Within HSE06, MnRhCoAl [F-43m, cubic] (remark: doubtful: it includes the strain energy of another functional's geometry) is found to have a ΔEf of -0.63 eV/atom.
VWBC [Pmm2, orthorhombic] (superlattice with a 2 + 2 repeat) was studied in PET-OMat-S (machine-learned potential), where its volume equals 10.5 Å3/atom.
In3Ga3As2Sb4 [C222] (2 + 2 superlattice) was studied in HSE06, where its calculated VBM–CBM gap equals 0.00 eV.
Within PET-OMat-S (machine-learned potential), Pd2Pt2CoNi [P4mm] (1 + 1 superlattice) is found to have a ΔEf of -0.06 eV/atom.
BaSrTi2O6 [Pmm2] (2 + 2 superlattice) was studied in LDA, where its electron band mass equals 0.60 m_0.
Within WC, Ag2InGaO4 [P2/m] (1 + 1 superlattice) is found to have an electron band mass of 0.29 m_0.
copper indium ditelluride [Pmn2_1, orthorhombic] was studied in r2SCAN, where its ΔEf equals -0.32 eV/atom. In experiments on CuInTe2 (I-42d), the formation enthalpy is -0.2775 eV/atom.
Within PBEsol, Ag5Pd5Sn2 [Pmma] (2 + 2 superlattice) is found to have a spectral reflectance at 589 nm of 61.70 %, an index of refraction at 589 nm of 2.095, an extinction coefficient at 589 nm of 3.507, an index of refraction at 193 nm of 1.263 and an extinction coefficient at 193 nm of 1.609.
Within PBEsol+DMFT, Ta4FeP [P4/mcc, tetragonal] is found to have a max. long-lived d moment (PM state) of 0.235 Bohr magnetons, a maximum short-time (τ = 0) d-shell moment of 1.734 Bohr magnetons and a m*/m_band of 1.081.
Within MACE-MPA-0 (machine-learned potential), 3R-silver aluminium oxide is found to have a ΔEf of -2.09 eV/atom.
HfTiW4N2 [P4mm, tetragonal] (superlattice with a 1 + 1 repeat) was studied in TPSS (remark: doubtful: it includes the strain energy of another functional's geometry), where its ΔEf equals -0.80 eV/atom.
RhSiS [P2_1/c, monoclinic] was studied in MACE-MPA-0 (machine-learned potential), where its elastic Debye temperature θD equals 371.1 K.
quaternary Heusler MnFeCoGa (superlattice with a 1 + 1 repeat) was studied in PBEsol, where its spectral reflectance at 589 nm equals 62.63 % and its index of refraction at 193 nm equals 1.815.
Within GAM, Hf6GeBi2 [P-6, hexagonal] (remark: doubtful: it relaxed to a cell whose proportions differ from the given one's by over 8%) is found to have a volume of 22.2 Å3/atom.
Sc4Hf2TlIn [P4/mmm, tetragonal] (superlattice with a 1 + 1 repeat) was studied in HSE06, where its ΔEf equals -0.22 eV/atom.
Within HSE06, Th2CuAgAsPO2 [Pmm2] (1 + 1 superlattice) (remark: doubtful: it includes the strain energy of another functional's geometry) is found to have a ΔEf of -2.05 eV/atom.